Calculated properties

Crystal & Space group & Case & Method & Remark & Specific surface energy [J/m²] \\
\hline
Ti2Fe4AlSb & P4/mmm & (111) surface, no spin & r²SCAN & - & 2.83 \\
hexagonal ZrO(10-11) & - & - & r²SCAN & - & 1.68 \\
VMnCo3Si & R3m & (21-31) surface & r²SCAN & - & 2.40 \\
Sr7Nb2O12 & R32 & (10-10) surface & r²SCAN & - & 1.02 \\
Sn$_{16}$Cd$_7$MoMg$_8$As$_{32}$(110) & P-4 & - & r2SCAN+rVV10 & - & 0.71 \\
ordered MoSe$_{0.5}$S$_{1.5}$(01-13) & P3m1 & - & r2SCAN+rVV10 & may be polar & 1.23 \\
ZrPtSn & F-43m & (111) surface & r2SCAN+rVV10 & - & 1.94 \\
NiS(100) & P4$_2$/m & ISPIN = 1 & r²SCAN & - & 0.94 \\
Y3AlO6 & Cmc21 & (221) surface & r²SCAN & may be polar & 1.33 \\
Zn$_3$Ni$_2$La(0001) & P6/mmm & ISPIN = 1 & r²SCAN & - & 1.34 \\
ZrHf$_2$Sc$_2$Si$_3$(001) & Cmcm & - & r²SCAN & - & 1.74 \\
ScFe2Si2 & I4/mmm & (103) surface & r²SCAN & - & 1.71 \\
AgYBr$_2$Cl$_2$(110) & Cmmm & - & r²SCAN & - & 0.11 \\
ordered Cd$_{0.5}$Zn$_{0.5}$O(110) & I-42d & - & r²SCAN & - & 1.01 \\
BeRu$_7$Ti$_6$(10-11) & R-3 & - & r²SCAN & - & 2.88 \\
Ru$_2$TaZr(311) & P4/mmm & - & r²SCAN & - & 2.21 \\